{"formula": "H2S adsorbed on bare bixbyite-structured In2O3(111)", "case": "coverage 0.56 per nm², reacted: split into SH (on In) and H (on O), 1 S-H bond opened", "xc": "r2SCAN+rVV10", "remark": "not checked against measurements; other products may be lower", "reactive adsorption energy from the gas (negative if exothermic) [eV]": -2.35}
{"formula": "aqueous Si-O scission with H3PO4 as the etching species (Si(OH)3-OSi(OH)3 cluster for SiO2)", "case": "3 further explicit waters, etchant at 1 mol/L, associative path", "xc": "ωB97M-V/SMD//B3LYP-D4", "remark": "this method missed its lab check; the change with temperature is unreliable", "Gibbs energy barrier at 80 °C (largest rise from the reactants or any minimum reached first) [kJ/mol]": 87.2, "log10 of the Eyring rate per bond in s⁻¹ (80 °C, 1 mol/L of etchant)": 0.0, "Gibbs energy barrier at 160 °C (largest rise from the reactants or any minimum reached first) [kJ/mol]": 105.3, "log10 of the Eyring rate per bond in s⁻¹ (160 °C, 1 mol/L of etchant)": 0.3}
{"formula": "bare Ru(0001)", "case": "reaction Ru(tmm)(CO)3 → Ru(tmm)(CO)2* + CO* (Ru(tmm)(CO)3 = tricarbonyl(trimethylenemethane)ruthenium) at a full inhibitor layer of pentanenitrile (bound by BuCN → C5H8N* + ½ H2; 2.5 per nm²), less one molecule per cell,, 1.57 nm² cell, gas at 10 Pa", "xc": "transition-state theory on rev-vdW-DF2//r2SCAN+rVV10", "remark": "not checked against measurements; a higher saddle may lie on the way; an unconfirmed saddle; the inhibitors move aside, over an unknown barrier; the product can fall back, so it assumes a further step that takes 1 s; with estimated vibrations", "log10 of the net rate per site in s⁻¹, ignoring competing reactions (150 °C)": -0.6, "log10 of the net rate per site in s⁻¹, ignoring competing reactions (250 °C)": -0.5, "log10 of the net rate per site in s⁻¹, ignoring competing reactions (350 °C)": -0.4}
{"formula": "Mg single atom on pristine 1H-phase MoSe2 monolayer, free-standing", "xc": "r2SCAN+rVV10", "remark": "this method missed its lab check", "binding energy (at its deepest site, against the free atom, positive if bound) [eV]": 0.43, "energy relative to bulk Mg (at its deepest site) [eV]": 1.38}
{"formula": "hydroxylated monoclinic HfO2(-111), with 2.3 terminal OH and 2.3 bridging OH per nm²", "case": "surface Hf atom (bonded to 7 O; 1.6 Å below the adsorbate-free surface's top heavy atom) beside intact adsorbed aniline, coverage 0.76 per nm²", "xc": "r2SCAN on r2SCAN+rVV10 geometries", "Bader charge of Hf (ground state) [e]": 2.68, "Bader charge of Hf (with the core hole, counting its charge) [e]": 2.82}
{"formula": "freestanding ZrO2 membrane with (101) faces and 8 cation layers, derived from the tetragonal P42/nmc polymorph", "case": "indexed on a 3.6 × 3.6 × 5.2 Å cell, with 4 H2O taken up on each face per 45 Å² cell", "xc": "PBEsol on r2SCAN+rVV10 geometries", "remark": "not checked against measurements; sensitive to the arrangement of H", "magnitude of the difference between its faces' vacuum levels [eV]": 0.01}
{"formula": "chlorine incorporated in place of oxygen in an amorphous oxide of In, Ga and Zn in the atomic ratio 2:2:1", "case": "at an O site originally bonded to Ga at 1.93 Å, In at 2.09 Å, Zn at 2.15 Å, In at 2.15 Å, Fermi level at the conduction band minimum, against ½Cl2 and ½O2", "xc": "HSE06 (relaxed in HSE06)", "remark": "a learned potential made the glass; not checked against measurements; one site in one model", "formation energy (charge +1) [eV]": 2.64}
{"formula": "F loss from RuF4⁺ to give RuF3⁺ in the gas phase", "xc": "ωB97M-V//ωB97X-D3(BJ)", "remark": "not checked against measurements; a ground state's spin is unsure", "dissociation energy at 0 K [eV]": 2.41}
{"formula": "amorphous Ga-Zn oxide (Ga:Zn = 1:2)", "case": "Zn atom (bonded to 5 O; 3.62 Å from the defect) at interstitial H (charge -1; as H on metal; nearest metals Zn at 1.7 Å, Zn at 1.7 Å, Zn at 2.8 Å, Ga at 2.8 Å and Zn at 3.1 Å)", "xc": "HSE06 on r2SCAN geometries", "remark": "such values missed their lab check; a learned potential made the glass; usually not the lowest form at this charge", "quadrupole coupling C_Q of ⁶⁷Zn [MHz]": -23.9}
{"formula": "Mo(110) with no preadsorbed species", "case": "band of the in-plane vibration of H bonded to three Mo (the lower in wavenumber of 2 such; one mode per cell) at the reacting site before the step Br* + H* → HBr (earlier: HBr dissociates at a bond to H), 1.1 nm² cell", "xc": "rev-vdW-DF2", "remark": "such values missed their lab check in r2SCAN+rVV10", "harmonic wavenumber [cm-1]": 777}
{"formula": "a-InGaZnO (In:Ga:Zn = 10:1:1)", "case": "O atom (neighbours Ga at 1.86 Å (which has 4 O), In at 2.06 Å (5 O), In at 2.17 Å (3 O); 3.22 Å from the defect) at an O vacancy (charge 0; the missing O was bonded to 3 In; nearest metals In at 1.4 Å, In at 2.1 Å, In at 2.2 Å, In at 3.2 Å and In at 3.6 Å)", "xc": "r2SCAN ΔSCF", "remark": "not checked against measurements; a learned potential made the glass", "core-level O 1s binding-energy shift (relative to its element's mean in the defect-free film) [eV]": 0.53}
{"formula": "Ga2O3", "sg": "C2/m", "case": "β-gallia-type structure, axes b < c < a, β = 104°, in shear on (100) along [001], other stresses relaxed", "xc": "RPBE", "true shear stress (at 18.4% shear strain) [GPa]": 12.3, "true shear stress (at 18.8% shear strain) [GPa]": 12.3}
{"formula": "gaseous [AlF3]2", "case": "name: aluminium trifluoride dimer", "xc": "ωB97M-V//ωB97X-D3(BJ)", "Al 3s share of the extra electron's orbital in the rearranged anion [%]": 48, "Al 3p share of the extra electron's orbital in the rearranged anion [%]": 29, "F 2p share of the extra electron's orbital in the rearranged anion [%]": 13, "share of the extra electron's orbital in the rearranged anion that lies outside the free atoms' occupied shells [%]": 8, "root-mean-square radius of the extra electron's orbital in the rearranged anion [Å]": 1.7}
{"formula": "amorphous In-Zn oxide (In:Zn = 1:1)", "case": "Zn atom (bonded to 4 O; 3.34 Å from the defect) at interstitial H (charge -1; as H on metal; nearest metals Zn at 1.7 Å, In at 1.8 Å, Zn at 2.5 Å, In at 2.8 Å and Zn at 3.3 Å)", "xc": "r²SCAN", "remark": "not checked against measurements; a learned potential made the glass; usually not the lowest form at this charge; without the cell's charged background, about 0.2 eV higher per unit of positive charge; with the core hole its sign may differ", "initial-state Zn 1s binding-energy shift (relative to its element's mean in the defect-free film) [eV]": -0.17, "initial-state Zn 1s binding-energy shift (relative to the same atom without the defect) [eV]": -0.11}
{"formula": "InF(OH) + F⁻ channel of DEA to gaseous InF2(OH)", "xc": "B2GP-PLYP-D3(BJ)//ωB97X-D3(BJ)", "remark": "not checked against measurements", "thermochemical threshold energy at 0 K [eV]": 1.05}
{"formula": "amorphous Ta2O5 with 4.7×10¹⁴ OH/cm²", "case": "(cyclopentadienyl)tris(dimethylamido)hafnium adsorbed, 1.27 nm² cell", "xc": "optB88-vdW//r2SCAN+rVV10", "remark": "not checked against measurements; one patch of a glass that a learned potential made; the slab has a lower form", "molecular adsorption energy (negative if bound) [eV]": -2.04}
{"formula": "initially bare AlN(10-10), after replacing 2.2 N per nm² by 3 Br each", "case": "0.93 nm² cell", "xc": "r2SCAN+rVV10", "shift of the vacuum level from the unmodified surface (against the potential deep in the slab) [eV]": 1.40}
{"formula": "formation of IrO* and hfac* from IrO(hfac)* on the Ir(211) substrate", "case": "hfac: hexafluoroacetylacetonate", "xc": "r2SCAN+rVV10//rev-vdW-DF2", "remark": "the same calculation in rev-vdW-DF2 missed its lab check; the saddle is mainly another motion than the bond's breaking", "activation barrier from the adsorbed reactant [eV]": 0.59}
{"formula": "aqueous conversion of [CoF3(H2O)2]⁻ (trigonal bipyramidal, quartet) to [CoF3(H2O)3]⁻ (octahedral, quartet)", "case": "balanced by liquid water", "xc": "PBE0-D3(BJ)/SMD//B3LYP-D4 with no outer waters", "remark": "not checked against measurements", "standard Gibbs energy change at 25 °C [kJ/mol]": 21.0}
{"formula": "reaction Rh(hfac)* + O* → Rh(CF3C(O)CC(CF3)O)* + OH* on Rh(111)", "case": "hfac: hexafluoroacetylacetonate", "xc": "r2SCAN+rVV10//rev-vdW-DF2", "remark": "this method puts whole depositions too far uphill; the slab's lower magnetic state isn't used", "reaction energy (each species adsorbed separately) [eV]": 0.10}
{"formula": "silicon (111), monolayer hydrogen-terminated (one H per top Si atom), after 5.2 H per nm² are replaced by chlorine", "case": "removal of one surface atom as SiCl4(g), 1.15 nm² cell", "xc": "HSE06//r2SCAN+rVV10", "remark": "not checked against measurements; an upper bound", "removal energy (at the easiest site found, with any ligands taken from the surface) [eV]": 6.33}
{"formula": "Si0.5Ge0.5(100)-p(2×2) (bare surface, buckled dimers)", "case": "reaction Si2H6 → SiH3* + SiH3*, 1.22 nm² cell", "xc": "r2SCAN+rVV10", "remark": "not checked against measurements; one random arrangement of the alloy", "reaction energy (from the separated reactants to the adsorbed products) [eV]": -2.19}
{"formula": "an adlayer of CH3O on Ni/Si-terminated NiSi(111)", "case": "1.16 nm² cell", "xc": "RPBE//rev-vdW-DF2", "remark": "not checked against measurements", "mean formation energy per adsorbate (0.9 per nm², against CH4(g), H2O(g) and H2(g)) [eV]": 0.23, "mean formation energy per adsorbate (2.6 per nm², against CH4(g), H2O(g) and H2(g)) [eV]": 0.24, "mean formation energy per adsorbate (4.3 per nm², against CH4(g), H2O(g) and H2(g)) [eV]": 0.50, "mean formation energy per adsorbate (5.2 per nm², against CH4(g), H2O(g) and H2(g)) [eV]": 0.54, "mean formation energy per adsorbate (7.8 per nm², against CH4(g), H2O(g) and H2(g)) [eV]": 0.87}
{"formula": "hydroxylated wurtzite ZnO(0001) bearing 5.6 μ-OH per nm², after F replaced 3.7 OH per nm²", "case": "removal of one surface atom as ZnF2(g), 1.08 nm² cell", "xc": "r2SCAN+rVV10", "remark": "not checked against measurements; an upper bound; the polar slab has an unscreened field", "removal energy (at the easiest site found, with any ligands taken from the surface) [eV]": 4.32}